[r2SCAN+rVV10//rev-vdW-DF2] reaction Mo((CH3)3CN)2Cl2* → Mo(CH3C(CH2)(CH3)N)((CH3)3CN)Cl2* + H* on Mo(110) precovered with 6.8 N per nm², cell cross-section 1.75 nm^2 (remark: the same calculation in rev-vdW-DF2 missed its lab check on clean surfaces' barriers; the surface itself rearranges; the layer rearranges into a higher form than its reference, and a lower one may exist): ETS − E(separately adsorbed products) = 1.44 eV, TS energy vs. gas-phase reactant = -2.69 eV
[r2SCAN+rVV10] free-standing (112) slab of tetragonal (P42/nmc) Hf₀.₅Zr₀.₅O₂ with 8 cation layers, indices for lattice parameters 3.6, 3.6 and 5.2 Å, cation planes alternately Hf and Zr, ε_biaxial = +1.5%, pristine surfaces (remark: not checked against measurements): normal stress along the film's 5.14 Å in-plane cell edge for bulk material under identical strain (compression negative) = 6.69 GPa, σyy of the identically strained bulk (in-plane y ⊥ 5.14 Å lattice vector, tensile > 0) = 1.27 GPa, abs(σxy) of the bulk at equal strain (x ∥ 5.14 Å cell edge, xy = film plane) = 0.05 GPa